Computed values

With PBEsol ΔSCF on r²SCAN+rVV10 geometries, we obtain for a C atom (bonded to H and 2 C; one of 3 alike) of adsorbed InCp (with a ligand detached from its metal) on clean a-InGaZnO₄ slab (0.86 nm⁻² coverage) (remark: not checked against measurements; one small patch, and a learned potential made the glass; partly dissociated, with a bond stretched by over 18%) a core-level C 1s binding-energy shift (relative to C bonded to H, 2 C and In in gaseous InCp) of -0.16 eV.